Q: What does r2SCAN meta-GGA give for ZnO (zinc monoxide) (P6<sub>3</sub>mc) (B4 structure, fully relaxed (pure) shear in the (11-20)[0001] system) (remark: past the first instability in r2SCAN)?
A: The Zn-O bond length (most elongated bond of this type) under a shear strain of 28% is 2.002 angstrom, the Zn-O bond length (most elongated bond of this type) under a shear strain of 29.4% is 2.006 angstrom, the Zn-O bond length (most elongated bond of this type) under a shear strain of 31.5% is 2.012 angstrom and the Zn-O bond length (most elongated bond of this type) under a shear strain of 35% is 2.027 angstrom.